{"compound": "Cu3Lu3SeS5", "space_group": "P31m", "system": "applied [1-100]–[11-20] shear of +4.5%", "method": "GGA-PBEsol", "harmonic mean of the directional hole effective masses [mₑ]": 0.381, "E_strain [meV/atom]": 5.576, "shear stress component [GPa]": 2.062}
{"compound": "Ga2F3", "space_group": "C2/m", "method": "GLLB-SC", "remark": "doubtful", "harmonic mean of the directional hole effective masses [mₑ]": 1.531}
{"compound": "dry ice (carbon dioxide)", "system": "under 3 GPa pressure", "method": "r²SCAN+D3(BJ)", "harmonic mean of the directional hole effective masses [mₑ]": 3.440}
{"compound": "orthorhombic cadmium diphosphide", "system": "-1% (100) biaxial strain", "method": "GGA-PBEsol", "harmonic mean of the directional hole effective masses [mₑ]": 0.513, "E_strain [meV/atom]": 1.368, "average in-plane stress (σ_xx + σ_yy)/2 (tensile > 0) [GPa]": -0.949}
{"compound": "YAlCl6", "space_group": "C2", "system": "+1% biaxial strain in the (001) plane", "method": "rev-vdW-DF2", "remark": "doubtful", "harmonic mean of the directional hole effective masses [mₑ]": 1.666}
{"compound": "TiAl2SrO6", "space_group": "R32", "method": "mBJ", "harmonic mean of the directional hole effective masses [mₑ]": 1.541}
{"compound": "thiourea (CH4N2S)", "space_group": "Pnma", "method": "SG4", "harmonic mean of the directional hole effective masses [mₑ]": 1.431}
{"compound": "AlGaIn5P7", "space_group": "R3m", "system": "+2.4% (0001) biaxial strain", "method": "GGA-PBEsol", "harmonic mean of the directional hole effective masses [mₑ]": 0.400, "E_strain [meV/atom]": 12.00, "average in-plane stress (σ_xx + σ_yy)/2 (tensile > 0) [GPa]": 3.276}
{"compound": "Hg2Mg3S4Se", "space_group": "I-4m2", "method": "LDA", "harmonic mean of the directional hole effective masses [mₑ]": 0.455}
{"compound": "CH3F2NOS", "space_group": "P-1", "system": "under 1 GPa pressure", "method": "r²SCAN+D4", "remark": "doubtful", "harmonic mean of the directional hole effective masses [mₑ]": 6.046}
{"compound": "Nb2FeS6", "space_group": "Cm", "system": "+1.6% [010] uniaxial strain", "method": "vdW-DF-C09", "remark": "doubtful", "harmonic mean of the directional hole effective masses [mₑ]": 1.833}
{"compound": "strontium hafnium sulfide", "space_group": "Cmcm", "method": "EV93", "harmonic mean of the directional hole effective masses [mₑ]": 0.754}
{"compound": "GaB2P3", "space_group": "Imm2", "method": "TASK", "harmonic mean of the directional hole effective masses [mₑ]": 0.255}
{"compound": "CdCu2GeSe3Te", "space_group": "Cm", "method": "TASK", "harmonic mean of the directional hole effective masses [mₑ]": 0.280}
{"compound": "La4SeS3O4", "space_group": "Cm", "method": "GGA-PBEsol", "remark": "doubtful", "harmonic mean of the directional hole effective masses [mₑ]": 0.810}
{"compound": "Rh3Li2NaS6", "space_group": "R-3", "system": "+1.6% uniaxial deformation along [0001], cell otherwise fixed", "method": "GLLB-SC", "harmonic mean of the directional hole effective masses [mₑ]": 1.499}